Computed values

Crystal & Space group & Method & Remark & Result \\
\hline
rhombohedral thallium dysprosium sulfide (TlDyS$_2$) & R$\bar{3}$m & HSE & 4f levels left out & calculated band gap 2.05 eV \\
tetragonal radium uranium titanium oxide (Ra$_2$UTiO$_6$) & I4/mmm & HSE & - & calculated band gap 2.24 eV \\
tetragonal Pt-Al-Sn compound Pt$_6$AlSn & P4/mmm & r²SCAN & - & shear modulus μ 81.0 GPa; elastic modulus (E) 218 GPa; Poisson ratio (ν) 0.34; ρ$_{calc}$ 17.6 g cm⁻³; bulk modulus B 233 GPa; universal anisotropy 0.10 \\
ScZr3Rh4 & Pmmm & r²SCAN & - & optical dielectric constant (real part, 633 nm) -2.7; absorptive part ε$_2$ of the complex permittivity for 633 nm light 11 \\